DFT results

Cs2PbF4 (I4/mmm)
functional: HSE06, on the structure from r²SCAN, of the electrons alone, at long wavelengths
optical birefringence from the HSE06 hybrid functional: 0.018
HSE06 refractive index: 1.567

AcTcSi (P4/nmm)
functional: r²SCAN
atomic volume: 23.7 Å³/atom

Cs₂TlYBr₆ (Fm3̄m)
functional: r²SCAN+rVV10
atomic volume: 40.7 Å³/atom

KZnSb (P6₃/mmc)
functional: r²SCAN
mass per unit volume: 4.02 g/cm³
signed distance to the hull of all other phases (positive above): -107 meV/atom
atomization energy per atom: 2.15 eV atom⁻¹